Calculated properties

When C$_{4}$H$_{8}$N$_{2}$S$_{2}$ (C2/c, no. 15) is calculated with rVV10, the bulk elastic modulus is 16 GPa.
We ran DFT-LDA on AuZn$_{5}$ intermetallic (P2$_{1}$/m, no. 11) and found that its density of electronic states g(E) within roughly 0.4 eV on either side of the Fermi level is 0.258 states/eV per atom.